When a neutral Se monovacancy (next to 3 Ga) in a sheet of ordered In0.25Ga0.75Se0.75S0.25 (relative to the pure elements, supercell of 48 atoms) is calculated with DFT (r2SCAN), the defect formation enthalpy ΔHf is 3.18 eV.
We ran mBEEF on a neutral S monovacancy (site 1 of 5) in ordered SnPtS3.5Te0.5 (Cm, #8) (relative to the pure elements, supercell of 24 atoms) (remark: doubtful: it includes the strain energy of another functional's geometry) and found that its defect formation enthalpy ΔHf is 1.48 eV.
When a neutral Y antisite on the Sc site in O2ScY (R-3m, #166) (relative to the pure elements, supercell of 28 atoms) is calculated with MACE-MPA-0 (machine-learned potential), the defect formation enthalpy ΔHf is -0.01 eV.
When a neutral Mg-on-Ca antisite in BaCaMgZn (F-43m) (32-atom cell, from the pure elements) is calculated with DFT (r2SCAN), the defect formation enthalpy ΔHf is 0.45 eV.
We ran DFT-PBEsol on a neutral Si antisite on the C site (next to 3 Si and 1 Sn) in C3Ge2Si4Sn (P3m1, #156) (relative to the pure elements, supercell of 30 atoms) and found that its defect formation enthalpy ΔHf is -1.04 eV.
When a neutral Ca monovacancy in CaH4KRb (I4mm, #107) (relative to the pure elements, supercell of 35 atoms) is calculated with hybrid DFT (HSE06) (remark: doubtful: it includes the strain energy of another functional's geometry), the defect formation enthalpy ΔHf is 7.40 eV.
When a neutral Ta antisite on the Ge site (site 1 of 2) in Ge2O8TaY (I-4, #82) (relative to the pure elements, supercell of 24 atoms) is calculated with DFT (r2SCAN) (remark: doubtful: two programs disagree under PBEsol), the defect formation enthalpy ΔHf is -2.40 eV.
We ran hybrid DFT (HSE06) on a neutral Ge antisite on the Cu site (12-fold site) in Cu4Ge2Ti3 (P31m, #157) (relative to the pure elements, supercell of 27 atoms) (remark: doubtful: it includes the strain energy of another functional's geometry) and found that its defect formation enthalpy ΔHf is 0.14 eV.